| crystal | case | functional | remark | energy of the crystal that it was cut from relative to the bulk monoclinic (P21/c) phase [meV per cation] |
|---|---|---|---|---|
| a free-standing (001) film of 6 cation layers cut from polar orthorhombic (Pca21) HfO2 | polar axis c, with 1 × (O replaced by NH) on each face per 26 Å² cell, faces named by its polarization as cut | r2SCAN+rVV10 | not checked against measurements | 44.8 |
| freestanding ZrO2 membrane with (112) faces and 8 cation layers, derived from the tetragonal P42/nmc polymorph | indexed on a 3.6 × 3.6 × 5.2 Å cell, with 3 NH3 taken up on each face per 37 Å² cell | one-shot HSE06 on r2SCAN+rVV10 orbitals and geometries | not checked against measurements | 96.6 |